Simulation summary

ZnMg8N6 in P63/mcm / DFT-HSE06 / calculated bandgap energy: 2.18 eV
BiCu2SbS4 in P21/m / DFT-HSE06 / calculated bandgap energy: 1.23 eV